K$_{2}$Rb$_{2}$SeS (Pmn2$_{1}$), (010)-plane biaxial strain: +1%; hybrid DFT (HSE06); calculated VBM–CBM gap: 3.0 eV